First-principles data

Al₂CTe (#122) was studied in DFT (r2SCAN) (remark: without LO-TO splitting), where its highest zone-center phonon equals 717 cm⁻¹.